Formula; Space group; Functional; Bulk modulus B [GPa]
PtPb₂; Fm3̄m, cubic; SOGGA; 88